Computed values

We ran detailed balance with unit sticking on r2SCAN+rVV10//rev-vdW-DF2 on the Si(CH3)3(OC(CH3)(CHC(CH3)(O)))/Co(0001) adsorption system (remark: the same calculation in rev-vdW-DF2 missed its lab check on binding energies) and found that its log₁₀ of the desorption rate coefficient in s⁻¹ at 200 °C is -3.4, its log₁₀ of the desorption rate coefficient in s⁻¹ at 300 °C is 0.8 and its log₁₀ of the desorption rate coefficient in s⁻¹ at 400 °C is 3.8.